[PBEsol] ScInN₂ [P4/mmm]: lattice constant a = 3.213 Å, lattice constant c = 4.601 Å, density = 6.564 g/cm³, mean distance to the nearest neighbour = 2.272 Å
[r²SCAN] Hf2SnO6 [P-3m1]: calculated smallest direct gap = 3.684 eV
[PBE] TiMoN₂ [P6̄m2]: calculated band gap = 0.00 eV
[PBEsol] Na [P63/mmc]: lowest optical phonon at the zone centre (negative if imaginary) = 52.04 cm⁻¹
[PBEsol] CdRh₂O₄ [Fd3̄m]: volume = 12.1 Å³ per atom
[LDA] Ba3MgNb2O9 [P-3m1], -2.4% uniaxial strain along [0001]: mean electron mass = 0.69 electron masses
[r²SCAN] HfTiSe₄ [Cmmm], +4.5% strain along [100], no Poisson relaxation: energy relative to the unstrained cell = 22.01 meV/atom, uniaxial stress, positive in tension = 6.098 GPa
[TPSS] GeCrTe₃, two-dimensional crystal: electron affinity = 4.56 eV